{"formula": "KLi2Sb (potassium lithium antimonide)", "sg": "No. 59", "xc": "HSE", "theoretical band-gap energy [eV]": 1.48}
{"formula": "MgMoO4·H2O", "sg": "No. 2", "xc": "HSE", "theoretical band-gap energy [eV]": 5.70}